Formula & Case & Method & Median free path ℓ of the phonons that carry heat [nm] & Median group speed of heat-conducting phonon modes [km/s] & Median lifetime of the phonons responsible for heat conduction [ps] \\
\hline
LSO (Lu2SiO5) & T/K = 600 & r²SCAN & 15 & 2.5 & 5.1 \\